First-principles data

Crystal & Space group & System & Functional & Remark & Result \\
\hline
Ca-Zr co-doped wurtzite Al0.75Sc0.25N with 4.17% Ca and 4.17% Zr on the cation sites & - & stress-free, one quasi-random Al32Sc12Zr2Ca2N48 cell & DFT (PBEsol) & not checked against measurements & unit-cell edge length a 3.279 Å; c-axis lattice parameter 5.007 Å \\
bare Cu(111) & - & reaction Hthd → thd* + H* (by O-H scission; Hthd = 2,2,6,6-tetramethyl-3,5-heptanedione (enol)), 1.48 nm² cell & r2SCAN+rVV10 & - & partial charge of the reacting H atom at the transition state from Bader analysis 0.13 e \\
gas-phase reaction Mo(EtCp)2H2 → Mo(EtCp)2H + H & - & - & a collision-limit estimate on ωB97M(2)//PBE0-D3(BJ) & not checked against measurements & upper limit of log10 k∞ (k∞ in s⁻¹) at 200 °C -15.0; upper limit of log10 k∞ (k∞ in s⁻¹) at 300 °C -9.4; upper limit of log10 k∞ (k∞ in s⁻¹) at 400 °C -5.5 \\
clean W(110) surface & - & reaction [C2H5O]* + MoCl5 → Cl* + [C2H5O]MoCl4* at a full inhibitor layer of ethanol (bound by EtOH → C2H5O* + ½ H2; 6.7 per nm²), less one molecule per cell,, 1.48 nm² cell & rev-vdW-DF2//r2SCAN+rVV10 & not checked against measurements; the reference layer relaxed to a lower form; the separated products may be too high & overall reaction energy, separated reactants to separated products -0.28 eV \\
missing O atom with N added, near the boundary of amorphous HfO2 on amorphous InGaZn4O7 & - & 1.0 Å into the amorphous HfO2 from interface 1 & HSE06 hybrid DFT & one site in one model; the glass itself may hold the carrier; includes a wider rearrangement of the stack; this method missed its lab check & Fermi level above the amorphous InGaZn4O7 VBM at which charge states +2 and +1 have equal formation energy 1.99 eV; Fermi level above the amorphous InGaZn4O7 VBM at which charge states +1 and -1 have equal formation energy 2.21 eV \\
stack of α-In2Se3-type In2S3 (fourfold side down), α-In2Se3-type In2S3 (fourfold side up) and α-In2Se3-type In2S3 (fourfold side down) (bottom to top) in AbBcA BcAaB AbBcA stacking & - & sites lettered from the bottom, anions in capitals & r2SCAN+rVV10 & not checked against measurements & mean electrostatic potential at the atomic positions in layer 2 referenced to that in layer 1 (bottom layer counted first) 7.8 mV; electron transfer into layer 2 from the underlying layer 1 0.00 ×10¹² cm⁻²; mean electrostatic potential at the atomic positions in layer 3 referenced to that in layer 2 (bottom layer counted first) -12.2 mV; electron transfer into layer 3 from the underlying layer 2 0.05 ×10¹² cm⁻² \\
iridium (Ir) & Fm-3m & isolated 0.39 nm thick (100) slab, 2 atomic layers, 300 K, current along [001] & PBEsol + non-self-consistent spin-orbit coupling on rescaled r2SCAN geometries & not checked against measurements; the relaxation wasn't fully converged; functionals differ widely on its moments & ballistic conductance per width G/W at -0.2 eV relative to the Fermi level 10.1 G₀/nm; ballistic conductance per width G/W at -0.1 eV relative to the Fermi level 10.6 G₀/nm; ballistic conductance per width G/W at +0.1 eV relative to the Fermi level 9.79 G₀/nm; ballistic conductance per width G/W at +0.2 eV relative to the Fermi level 8.85 G₀/nm \\
the reaction BHOH* → BOH* + H* on Ru(0001) & - & - & harmonic transition-state theory on r2SCAN+rVV10//rev-vdW-DF2 & the same calculation in rev-vdW-DF2 missed its lab check on barriers; a bond is so stretched that an adsorbate may be little more than its pieces & log10 of the forward rate constant in s⁻¹ at 200 °C 13.0; log10 of the forward rate constant in s⁻¹ at 300 °C 13.1; log10 of the forward rate constant in s⁻¹ at 400 °C 13.1 \\
fluorite-type cobalt disilicide & - & In on the Si site (InSi) & DFT (PBEsol) & not checked against measurements & one third of the trace of the isotropic elastic dipole tensor, Tr(P)/3 (positive if the defect expands the lattice) 12.3 eV \\
interstitial N2 in a-InGaZnO with In:Ga:Zn = 3:1:2 & - & at a site beside a void where it rests at charge 0 as an N2 molecule, with N bonded to Zn at 2.27 Å, and N bonded to no metal, Fermi level at the conduction band minimum, against N2 gas & HSE06 hybrid DFT & a learned potential made the glass; not checked against measurements; without dispersion; one site in one model & energy of formation for charge state 0 1.39 eV \\
aq. HO2⁻ oxidation of SiH2(OH)-SiF3 (Si-Si bond, Si cluster model) & - & 3 further explicit waters, etchant at 1 mol/L, multistep oxidation & r2SCAN-D4/SMD//B3LYP-D4 & this method missed its lab check & reactant-complex free energy at 25 °C, referenced to the free reactants -28.2 kJ mol⁻¹; free energy of activation from the separated reactants to the first transition state at 25 °C (Si–O bond formation with 3 hydrogen transfers) -23.3 kJ mol⁻¹; G(intermediate) − G(separated reactants) with the bond still intact at 25 °C -67.4 kJ mol⁻¹; ΔG(TS2) vs. separated reactants (Si–O forming, Si–Si and O–O breaking, 3 H transfers, 25 °C) -70.7 kJ mol⁻¹; G_rel of the product complex (25 °C, reference: infinitely separated reactants) -639.9 kJ mol⁻¹ \\
bare Cu(111) as against amorphous HfO2 with 6.7 × 10¹⁴ OH/cm² & - & initial uptake of bis(cyclopentadienyl)dimethylhafnium after the inhibitor trimethoxy(propyl)silane (100 Pa; a layer with a one-molecule gap in each cell wherever it stays), precursor at 10 Pa & transition-state theory on r2SCAN+rVV10 (no better than guessing on published processes) & this method missed its lab check on sticking probabilities; first steps on ideal surfaces, not a film's selectivity; one patch of a glass that a learned potential made; the limits are for a further step that takes 1 s or no time; this approach missed its lab check on selectivity & lower bound on the base-10 logarithm of the uptake rate on Cu(111) relative to HfO2 at 150 °C 4.2; upper bound for the uptake rate on Cu(111) relative to that on HfO2, as log10, at 150 °C 8.9 \\
IGZO (InGaZnO4) & P2/m & Mn on the Ga site (MnGa), Ga and Zn ordered in rows, charge +1, spin 3/2, about Cs symmetry, nucleus: O with 1 Mn at 1.85 Å, 1 Ga at 1.90 Å and 1 Zn at 2.07 Å, 1.85 Å from the atom with the most spin, mean of 2 alike & r2SCAN on HSE06 geometries & in a test radical the isotropic part was over 25% off the all-electron value & ¹⁷O A_iso -13.1 MHz; ¹⁷O anisotropic hfi parameter (A∥ − a)/2 4.25 MHz \\
OH/H-terminated Si(100)-(2×1) (one of each per dimer, all OH on the same side of the dimer row) & - & Al atom (bonded to 3 Cl, and to O of the surface) of intact adsorbed AlCl3, coverage 0.85 per nm² & r2SCAN+rVV10 & - & smallest bonded Al–Cl distance 2.10 Å; longest Al–Cl bond 2.14 Å; Al–O bond length to the surface 1.84 Å; perpendicular height above the outermost heavy atom of the adsorbate-free substrate 1.4 Å \\
an O vacancy with added F near the interface of amorphous Al2O3 on amorphous In3GaZn2O8 & - & 0.4 Å into the amorphous Al2O3 from interface 2 & HSE06 hybrid DFT & one site in one model; a nearby site is lower; a lower state of another sort isn't counted; includes a wider rearrangement of the stack; a lower structure may be missing; not checked against measurements & energy released on binding a free F atom, with the Fermi level at the valence-band maximum of amorphous In3GaZn2O8 2.97 eV; detachment energy of fluorine as a free atom when the Fermi level lies at midgap of amorphous In3GaZn2O8 4.10 eV; dissociation energy for release of a free F atom, EF = E_CBM of a-In3GaZn2O8 5.23 eV \\
cubic strontium titanate & - & Na on the Ti site (NaTi) & r2SCAN with HSE06 band edges + a polaron self-interaction correction & a charge may not be stable & zero-phonon line for electron capture in charge state -2 2.87 eV; Franck–Condon shift for electron capture at charge -2 1.32 eV; ⟨ħω⟩ (e⁻ capture, initial q = -2) 59 meV; lower bound on the Huang–Rhys factor S for electron capture in charge state -2 22.5; classical barrier for nonradiative electron capture in the -2 charge state 0.46 eV; emission FWHM at 300 K for electron capture in charge state -2 0.73 eV \\